Formula; Symmetry; Case; Functional; Outward relaxation relative to the bulk-terminated position [Å]; Lateral atomic relaxation from the bulk-truncated position [Å]; Bader effective charge Q [e]; Shortest iridium-aluminum distance [Å]
hexagonal Al3Ir; P63/mmc; (10-10) slab, Na3As-type structure, 18.5 Å slab, relaxed in the 1×1 cell, a cut that shares one atomic plane's atoms between the two sides, with Al outermost on both sides, for the Ir atom 1.20 Å below the outermost atom; r²SCAN; -0.03; 0.00; -4.98; 2.42